{"compound": "MgSiO3", "space_group": "C2/m", "method": "revPBE", "calculated bandgap energy [eV]": 4.60, "experiment": "MgSiO3 (enstatite, Pbca): band gap = 8.8 eV (300 K, normal-incidence specular reflectance)"}
{"compound": "trigonal ordered W0.25Mo0.75N", "space_group": "P-3m1, No. 164", "system": "C_i[0], supercell size: 32 atoms", "method": "PBEsol", "largest atomic shift in the host crystal [angstrom]": 0.566}
{"compound": "tetragonal Ir3Rh", "space_group": "I4/mmm, No. 139", "system": "(100) slab, d_slab = 5.7 Å", "method": "PBE", "remark": "doubtful: it includes the strain energy of another functional's geometry", "γ_surf [J/m2]": 2.82}
{"compound": "cubic LuGa3", "space_group": "Pm-3m, No. 221", "method": "PBEsol+D3(BJ)", "remark": "doubtful", "density of electronic states g(E) within roughly 0.4 eV on either side of the Fermi level [states/eV per atom]": 0.322}